DFT-PBEsol run on Cu2FeSnS4 (CFTS) (space group Fmm2, #42) finished: maximum first-shell bond length around iron = 2.245 angstrom
PET-OMat-S (machine-learned potential) run on Ge9Si (space group R3m, #160) finished: bulk modulus B0 = 58 GPa